At the r2SCAN on r2SCAN+rVV10 geometries level, a surface Hf atom (bonded to 5 F and 2 O, and to Cl of the adsorbate; 1.0 Å below the adsorbate-free surface's top heavy atom) beside intact adsorbed TaCl5 on fluorinated (-111) facet of m-HfO2 (θ_F = 18.3 nm⁻²) (at a coverage of 0.76/nm²) (remark: the surface is metastable, as it has a lower form; partly dissociated, with a bond stretched by over 18%; a bond of the surface opens; less sure, as electrons probably drifted into a level that the hole pulls down) shows a Bader charge of Hf (with the core hole, counting its charge) of 2.88 e.